According to GFN1-xTB (tight binding), WNb2S6 (P-6m2, hexagonal) (remark: doubtful: it relaxed to a cell whose proportions differ from the given one's by over 8%) has an electronic density of states near the Fermi level (within about 0.2 eV) of 0.562 states/eV per atom.

According to vdW-DF2, FeSi-type CrSi (+3% (110) biaxial strain, out-of-plane dimension fixed) (remark: doubtful: the average over energy may be far from the value at the Fermi level itself, and can even change the other way) has an electronic density of states near the Fermi level (within about 0.2 eV) of 1.147 states/eV per atom.

At the r²SCAN level, IrPtCuAl3 (Pmm2, orthorhombic) shows an electronic density of states near the Fermi level (within about 0.2 eV) of 0.469 states/eV per atom.

According to SCAN, TiNbSi4 (F222, orthorhombic) (uniaxially strained by -1.2% along [010]) has an electronic density of states near the Fermi level (within about 0.2 eV) of 0.243 states/eV per atom.

According to HISS, Mn2Ir2Co2GaSi (P-4m2, tetragonal) has an electronic density of states near the Fermi level (within about 0.2 eV) of 0.331 states/eV per atom, a spin polarization near the Fermi level of -16.21 % and a largest local magnetic moment (spin contribution) of 4.043 Bohr magnetons.

At the GGA-PBEsol level, Au2Ag3 (P2/m, monoclinic) (remark: doubtful: the k-mesh, or the interpolation on it, may be too coarse) shows an electronic density of states near the Fermi level (within about 0.2 eV) of 0.246 states/eV per atom.

According to GGA-PBEsol, TiFe2Al (P4/mmm, tetragonal) has an electronic density of states near the Fermi level (within about 0.2 eV) of 1.129 states/eV per atom, a ⟨vF⟩ of 1.948 10⁵ m/s, a spin polarization near the Fermi level of -49.35 % and a largest local magnetic moment (spin contribution) of 0.350 Bohr magnetons.

According to r²SCAN, WAu7 (Fm-3m, cubic) (remark: doubtful: a missing or small moment may come from starting with too little spin, or none) has an electronic density of states near the Fermi level (within about 0.2 eV) of 1.086 states/eV per atom.

According to r2SCAN+rVV10, Ti5WRu4 (P4/mmm) (at 8 GPa) has an electronic density of states near the Fermi level (within about 0.2 eV) of 0.409 states/eV per atom.

At the r²SCAN level, Ru2IrO6 (P-3m1, trigonal) (-0.8% (0001) biaxial strain) shows an electronic density of states near the Fermi level (within about 0.2 eV) of 0.353 states/eV per atom, an E(ε) − E(0) of 1.613 meV/atom and an average in-plane stress (tensile positive) of -3.142 GPa.

According to LAK, Cu7Cd (Fm-3m) (+1.5% uniaxial strain along [001]) has an electronic density of states near the Fermi level (within about 0.2 eV) of 0.298 states/eV per atom.

According to HSE, MnRh5Cu2 (I4/mmm, tetragonal) (+1.6% (100) biaxial strain, out-of-plane dimension fixed) has an electronic density of states near the Fermi level (within about 0.2 eV) of 0.630 states/eV per atom, a spin polarization near the Fermi level of 27.36 %, a largest local magnetic moment (spin contribution) of 4.297 Bohr magnetons, an E(ε) − E(0) of 8.487 meV/atom and an average in-plane stress (tensile positive) of 6.100 GPa.

According to rMS-RPBEl, PbTi2HfO6 (Fm-3m, cubic) (under an applied pressure of 8 GPa) (remark: doubtful) has an electronic density of states near the Fermi level (within about 0.2 eV) of 0.392 states/eV per atom and a largest local magnetic moment (spin contribution) of 0.884 Bohr magnetons.

According to HSE, ZrHfSi (I4/mmm, tetragonal) (with the lattice vectors of ZrTiSi) has an electronic density of states near the Fermi level (within about 0.2 eV) of 0.429 states/eV per atom.

At the r²SCAN level, Mn2Pd3Ni (C2/m) (-2.4% uniaxial strain along [010], other dimensions held) shows an electronic density of states near the Fermi level (within about 0.2 eV) of 0.549 states/eV per atom, a spin polarization near the Fermi level of -50.14 % and a largest local magnetic moment (spin contribution) of 4.052 Bohr magnetons.

According to HSE, Ir8Ni (I4/mmm, tetragonal) (uniaxially strained by -1.5% along [100]) has an electronic density of states near the Fermi level (within about 0.2 eV) of 0.841 states/eV per atom, an E(ε) − E(0) of 5.711 meV/atom and a σ (uniaxial, tension positive) of -9.186 GPa.

At the r²SCAN level, CaLaSeS (P4mm) shows an electronic density of states near the Fermi level (within about 0.2 eV) of 0.320 states/eV per atom, a modulus of rigidity (Hill average) of 39.14 GPa, an aggregate Young's modulus Y (VRH) of 98.27 GPa, a second-order elastic constant C11 of 115.2 GPa, a second-order elastic constant C12 of 65.95 GPa and a second-order elastic constant C13 of 21.07 GPa.

According to SOGGA, Rb2KHg3Bi2 (R-3m, rhombohedral) (with the lattice vectors of Rb2KAu3Bi2) has an electronic density of states near the Fermi level (within about 0.2 eV) of 0.745 states/eV per atom.

According to M06-SX, Cr2NbWN4 (P3m1, trigonal) has an electronic density of states near the Fermi level (within about 0.2 eV) of 0.180 states/eV per atom.

At the GGA-PBEsol level, La2VNiO6 (R-3, rhombohedral) (remark: not the ground state) shows an electronic density of states near the Fermi level (within about 0.2 eV) of 0.569 states/eV per atom, a spin polarization near the Fermi level of 40.94 % and a largest local magnetic moment (spin contribution) of 1.354 Bohr magnetons.

According to AM05, Pd6Se (R-3m, rhombohedral) (remark: doubtful: the average over energy may be far from the value at the Fermi level itself, and can even change the other way) has an electronic density of states near the Fermi level (within about 0.2 eV) of 0.813 states/eV per atom.

At the r²SCAN level, VCrMnGe (F-43m) (-3.6% uniaxial strain along [110]) (remark: doubtful) shows an electronic density of states near the Fermi level (within about 0.2 eV) of 0.531 states/eV per atom, a ⟨vF⟩ of 2.439 10⁵ m/s, a spin polarization near the Fermi level of -98.66 %, a largest local magnetic moment (spin contribution) of 1.800 Bohr magnetons, an E(ε) − E(0) of 12.45 meV/atom and a σ (uniaxial, tension positive) of -8.906 GPa.

According to GGA-PBEsol, Co2Pd2Cu3 (Imm2, orthorhombic) (with the lattice vectors of Co2Pd2Ni3) has an electronic density of states near the Fermi level (within about 0.2 eV) of 1.001 states/eV per atom, a spin polarization near the Fermi level of -70.18 % and a largest local magnetic moment (spin contribution) of 1.780 Bohr magnetons.

According to vdW-DF-C09, Pb2HgTe3 (Immm, orthorhombic) has an electronic density of states near the Fermi level (within about 0.2 eV) of 0.277 states/eV per atom.

According to GGA-PBEsol, Au2Ag3NiIn2 (Amm2, orthorhombic) (with the lattice vectors of Au2Cu3NiIn2) has an electronic density of states near the Fermi level (within about 0.2 eV) of 0.324 states/eV per atom.

At the SCAN+rVV10 level, PdPt7Sn (Imm2, orthorhombic) shows an electronic density of states near the Fermi level (within about 0.2 eV) of 0.912 states/eV per atom.

According to SG4, TaAu6Ni2 (C2/m, monoclinic) has an electronic density of states near the Fermi level (within about 0.2 eV) of 0.409 states/eV per atom.

At the HSE level, Ru3Mo4 (I4/mmm, tetragonal) shows an electronic density of states near the Fermi level (within about 0.2 eV) of 0.800 states/eV per atom.

At the OFR2 level, HfZrI4Cl2 (C2, monoclinic) (-2% (001) biaxial strain) (remark: doubtful) shows an electronic density of states near the Fermi level (within about 0.2 eV) of 0.437 states/eV per atom.

At the HSE level, Hf5Zn3 (P4/mmm, tetragonal) (-3% (001) biaxial strain) (remark: doubtful: the k-mesh, or the interpolation on it, may be too coarse) shows an electronic density of states near the Fermi level (within about 0.2 eV) of 0.423 states/eV per atom.

According to GGA-PBEsol, CrPt2 (Cmcm, orthorhombic) has an electronic density of states near the Fermi level (within about 0.2 eV) of 1.189 states/eV per atom, a spin polarization near the Fermi level of 54.58 % and a largest local magnetic moment (spin contribution) of 2.214 Bohr magnetons.

According to LAK, Ag5Li3 (P4/mmm, tetragonal) has an electronic density of states near the Fermi level (within about 0.2 eV) of 0.321 states/eV per atom.